[r2SCAN-D4//ωB97X-D3(BJ)] complex formed between VCl4 and SiCl3 prior to the gas-phase abstraction yielding VCl3 and SiCl4, in the S = 1 spin state (remark: not checked against measurements): enthalpy change from the free reactants at 298 K = -7.6 kJ mol⁻¹
[PW6B95-D3(BJ)//ωB97X-D3(BJ)] product complex of the vapor-phase ligand redistribution TiF4 + In(CH3)3 → Ti(CH3)F3 + In(CH3)2F, spin multiplicity 1 (remark: not checked against measurements): enthalpy change from the free reactants at 298 K = -63.4 kJ mol⁻¹